{"formula": "hydroxylated hexagonal La2O3(0001), with 10.0 OH per nm²", "case": "surface O atom (bonded to H and 2 La; 0.2 Å above the adsorbate-free surface's top heavy atom) beside reacted F2 (split into 2 × F (on La)), coverage 0.83 per nm²", "xc": "r2SCAN ΔSCF on r2SCAN+rVV10 geometries", "remark": "its lab check passed, but had no case like this; one of several forms of this termination; the surface is metastable, as it has a lower form; the substrate's O line converged slowly; other products may be lower", "initial-state part of the O 1s shift (relative to the substrate's own line) [eV]": 0.60}
{"formula": "bare Cu2O(111)", "case": "O atom (bonded to H and C; donating 2 H bonds to O) of intact adsorbed acetylacetone (enol), coverage 0.81 per nm²", "xc": "r2SCAN ΔSCF on r2SCAN+rVV10 geometries", "remark": "its lab check passed, but had no case like this; another termination may be more stable; the surface is metastable, as it has a lower form; includes a rearrangement of the slab", "initial-state part of the O 1s shift (relative to the substrate's own line) [eV]": 1.03}